Calculated properties

Ti3WP2O12 in R-3c, No. 167
functional: HSE06
energy of formation: -2.4 eV per atom

Zr3O3N2 in P-1, No. 2, (12-1) surface
functional: r2SCAN
surface energy: 1.1 J/m²